Simulation summary

Formula  System  Functional  Remark  Nuclear quadrupole coupling constant C_Q of ¹⁷O [MHz]
amorphous InGaZnO₄ quenched at 3 K/ps  O atom (bonded to 2 Ga and 1 Zn; 3.19 Å from the defect) at an O vacancy (charge 0; the missing O was bonded to 1 In, 1 Ga and 2 Zn; nearest metals Ga at 1.6 Å, Zn at 1.9 Å, Zn at 2.5 Å, In at 2.5 Å and Ga at 3.5 Å)  LAK on r2SCAN geometries  such values missed their lab check; a learned potential made the glass  3.85